{"compound": "gas-phase reaction WF6 + Si(OH)(CH3)(OSiH3)2 → W(OSi(CH3)(OSiH3)2)F5 + HF", "system": "second reactant: a molecular model of a silanol beside a methyl; surface modeled: a low-k organosilicate", "method": "transition-state theory with Eckart tunneling on ωB97M-V//ωB97X-D3(BJ)", "remark": "not checked against measurements", "base-10 logarithm of the limiting high-pressure rate constant k_∞ in cm³ molecule⁻¹ s⁻¹ at 100 °C": -23.1, "base-10 logarithm of the limiting high-pressure rate constant k_∞ in cm³ molecule⁻¹ s⁻¹ at 200 °C": -21.6, "base-10 logarithm of the limiting high-pressure rate constant k_∞ in cm³ molecule⁻¹ s⁻¹ at 300 °C": -20.7, "base-10 logarithm of the limiting high-pressure rate constant k_∞ in cm³ molecule⁻¹ s⁻¹ at 400 °C": -20.0}